Simulation summary

compound; space group; case; method; remark; result
La2CrNiO6; R-3; -; TASK; -; "density of states N(E) averaged over approximately EF ± 0.4 eV 0.548 states/eV per atom; degree of spin polarisation around EF 51.24 %; largest atomic spin magnetic moment 2.492 μ_B"
VPdNi4; F-43m; -; optB86b-vdW; -; density of states N(E) averaged over approximately EF ± 0.4 eV 1.024 states/eV per atom
LaPd4Sn2; P42/mnm; -; PBEsol; -; density of states N(E) averaged over approximately EF ± 0.4 eV 0.576 states/eV per atom
Fe13SnGe2; P4/mmm; -; r2SCAN; -; "density of states N(E) averaged over approximately EF ± 0.4 eV 0.627 states/eV per atom; degree of spin polarisation around EF -45.40 %; largest atomic spin magnetic moment 2.814 μ_B; alloy formation enthalpy from the Pm-3m parent compounds Fe13Ge3 and Fe13Sn3 8.889 meV per atom"
LaRh2CoGa4; R-3m; neutral rhodium monovacancy, simulation box of 32 atoms; r2SCAN; -; density of states N(E) averaged over approximately EF ± 0.4 eV 0.468 states/eV per atom
Rh4Ge3Si; Pm; Pb substituting for Ge (site 3 of 3), 1 in 12; r2SCAN; -; density of states N(E) averaged over approximately EF ± 0.4 eV 0.417 states/eV per atom
ordered RuGe0.5Sn0.5; P4/mmm; neutral antisite tin on the germanium sublattice, simulation box of 32 atoms; PBEsol; -; density of states N(E) averaged over approximately EF ± 0.4 eV 0.323 states/eV per atom
LaIr2O6; P-31m; neutral iridium monovacancy, simulation box of 27 atoms; r2SCAN; -; "density of states N(E) averaged over approximately EF ± 0.4 eV 0.474 states/eV per atom; degree of spin polarisation around EF 16.04 %; total spin magnetic moment of the cell 5.944 μ_B; largest atomic spin magnetic moment 1.010 μ_B"
CuCo2Ge2; P2/c; indium atom occupying a germanium lattice site (9-fold site), 1/12 substitution; r²SCAN+rVV10; -; "density of states N(E) averaged over approximately EF ± 0.4 eV 0.472 states/eV per atom; degree of spin polarisation around EF -6.03 %; total spin magnetic moment of the cell 5.277 μ_B; largest atomic spin magnetic moment 0.848 μ_B"
GeS; Amm2; neutral hydrogen in an interstitial position, simulation box of 24 atoms; rVV10; -; density of states N(E) averaged over approximately EF ± 0.4 eV 0.157 states/eV per atom
TaPt6Al; P4/mmm; neutral antisite aluminum on the platinum sublattice (next to 8 Pt and 4 Ta), simulation box of 32 atoms; PBEsol; -; density of states N(E) averaged over approximately EF ± 0.4 eV 0.463 states/eV per atom
InAlAs2; Amm2; -; WC; -; density of states N(E) averaged over approximately EF ± 0.4 eV 0.342 states/eV per atom
InAu2Sb; P-6m2; neutral antisite antimony on the indium sublattice, simulation box of 32 atoms; WC; -; density of states N(E) averaged over approximately EF ± 0.4 eV 0.405 states/eV per atom
PtAg8; I4/mmm; palladium atom occupying a silver lattice site (next to 10 Ag and 2 Pt), 1/24 substitution; r2SCAN; -; density of states N(E) averaged over approximately EF ± 0.4 eV 0.259 states/eV per atom
Mg4Au2Ag3; P-3m1; neutral silver monovacancy (14-fold site), simulation box of 36 atoms; rMS-RPBEl; -; density of states N(E) averaged over approximately EF ± 0.4 eV 0.278 states/eV per atom
In2Se; P-3m1; -; OFR2; doubtful; density of states N(E) averaged over approximately EF ± 0.4 eV 0.276 states/eV per atom
Sc12TiIn3; P4/mmm; neutral Sc-on-In antisite (site 2 of 2), 32-atom cell; BEEF-vdW; -; density of states N(E) averaged over approximately EF ± 0.4 eV 1.499 states/eV per atom
Ca2PtAuN; P4/mmm; -; HSE06; -; density of states N(E) averaged over approximately EF ± 0.4 eV 0.374 states/eV per atom
TaMo5Ir6; Pmm2; -; PBEsol; -; "density of states N(E) averaged over approximately EF ± 0.4 eV 0.632 states/eV per atom; alloy formation enthalpy from the Pmma parent compounds MoIr and TaIr -6.566 meV per atom"
Ta3W12Mo; C2/m; bismuth atom occupying a tungsten lattice site (site 5 of 6), 1/36 substitution; r2SCAN; -; density of states N(E) averaged over approximately EF ± 0.4 eV 0.386 states/eV per atom
Sr2PtAuN; P4/mmm; neutral gold monovacancy, simulation box of 30 atoms; HSE06; -; density of states N(E) averaged over approximately EF ± 0.4 eV 0.352 states/eV per atom
Rh; Fm-3m; -; HISS; -; density of states N(E) averaged over approximately EF ± 0.4 eV 0.855 states/eV per atom
YSi2; P6/mmm; -; HSE12; -; density of states N(E) averaged over approximately EF ± 0.4 eV 0.411 states/eV per atom
Ag3Cu2Al5; Cm; -; LDA; -; density of states N(E) averaged over approximately EF ± 0.4 eV 0.273 states/eV per atom
ordered HfS0.75SeTe0.25; P3m1; zirconium atom occupying a hafnium lattice site (site 2 of 4), Zr doping level: 25%; rVV10; -; density of states N(E) averaged over approximately EF ± 0.4 eV 0.225 states/eV per atom
Sc2C; P-3m1; niobium atom occupying a scandium lattice site, 1/18 substitution; HSE06; -; density of states N(E) averaged over approximately EF ± 0.4 eV 0.576 states/eV per atom
TiIrZn2; F-43m; -; r²SCAN+SOC; -; density of states N(E) averaged over approximately EF ± 0.4 eV 0.621 states/eV per atom
Rh3Zn; I4/mmm; neutral antisite zinc on the rhodium sublattice (site 1 of 2), simulation box of 32 atoms; r²SCAN+D3(BJ)-ATM; -; density of states N(E) averaged over approximately EF ± 0.4 eV 0.845 states/eV per atom
Mg14YMn; P-6m2; neutral antisite manganese on the magnesium sublattice (next to 12 Mg), simulation box of 32 atoms; r2SCAN; -; "density of states N(E) averaged over approximately EF ± 0.4 eV 0.503 states/eV per atom; degree of spin polarisation around EF -12.92 %; total spin magnetic moment of the cell 13.28 μ_B; largest atomic spin magnetic moment 4.202 μ_B"
Y8P3Te4Se; R-3m; lanthanum atom occupying an yttrium lattice site (next to 3 P and 3 Te), 1/16 substitution; HSE06; -; density of states N(E) averaged over approximately EF ± 0.4 eV 0.313 states/eV per atom
ScV3Ru4; P4/mmm; -; rMS-RPBEl; -; density of states N(E) averaged over approximately EF ± 0.4 eV 1.164 states/eV per atom
Ba2WInO6; Fm-3m; neutral oxygen monovacancy, simulation box of 30 atoms; r2SCAN; -; density of states N(E) averaged over approximately EF ± 0.4 eV 0.468 states/eV per atom